First-principles data

r²SCAN predicts that ordered Zr$_{0.5}$Ti$_{0.5}$B (space group #14) has a Zr-site bond length averaged over the 7 nearest neighbours of 2.520 Å.